DFT results

IrH(PF3)4* → IrH(PF3)3* + PF3* on Ir(111) precovered with 5.0 P atoms/nm², slab cell with a surface area of 1.61 nm²; harmonic transition-state theory on rev-vdW-DF2 (remark: this method missed its lab check on clean surfaces' barriers); log10 of the rate constant of the forward reaction in s⁻¹ at 200 °C: 4.0; log10 of the rate constant of the forward reaction in s⁻¹ at 300 °C: 5.6; log10 of the rate constant of the forward reaction in s⁻¹ at 400 °C: 6.7; log10 of the reactive sticking coefficient at 300 °C: -8.1
reaction Ru(C2H5)Cp(CO)2* → Ru(C2H5)(CO)2* + (Cp)* on Ru(0001) precovered with 10.1 H per nm², slab cell with a surface area of 1.59 nm²; harmonic transition-state theory on RPBE//rev-vdW-DF2 (remark: the barrier may be too high, as the path starts above the reactants' lowest state; the search may have missed a lower arrangement of the layer; DFT didn't follow the whole path; may be too fast, as any rise to the separated fragments isn't counted); log10 of the rate constant of the forward reaction in s⁻¹ at 200 °C: -2.8; log10 of the rate constant of the forward reaction in s⁻¹ at 300 °C: -0.1; log10 of the rate constant of the forward reaction in s⁻¹ at 400 °C: 1.8; log₁₀ of the reaction probability per gas-surface collision at 300 °C, without blocking by the layer: -19.6
NH3* → NH2* + H* on Rh(211) precovered with 9.4 NH/nm², slab cell with a surface area of 1.07 nm²; harmonic transition-state theory on rev-vdW-DF2 (remark: this method missed its lab check on clean surfaces' barriers); log10 of the rate constant of the forward reaction in s⁻¹ at 200 °C: 0.4; log10 of the rate constant of the forward reaction in s⁻¹ at 300 °C: 2.3; log10 of the rate constant of the forward reaction in s⁻¹ at 400 °C: 3.7; log₁₀(k_−1/s⁻¹), reverse step, per site with θ = 1 for each reacting adsorbate, T = 300 °C: 3.3; log₁₀ of the reaction probability per gas-surface collision at 300 °C, without blocking by the layer: -8.7
reaction MoHCp(CO)3* → MoHCp(CO)2* + CO* on Mo(110) precovered with 9.1 CO per nm², slab cell with a surface area of 1.75 nm²; harmonic transition-state theory on rev-vdW-DF2 (remark: this method missed its lab check on clean surfaces' barriers; the saddle has no imaginary mode on a rigid slab; may be too fast, as any rise to the separated fragments isn't counted); log10 of the rate constant of the forward reaction in s⁻¹ at 200 °C: 11.7; log10 of the rate constant of the forward reaction in s⁻¹ at 300 °C: 11.9; log10 of the rate constant of the forward reaction in s⁻¹ at 400 °C: 12.1